compound & system & functional & largest ∠F–Se–O [deg] \\
\hline
gaseous SeOF4⁺ & doublet, cation of: tetrafluorooxoselenium & ωB97X-D3(BJ) & 124 \\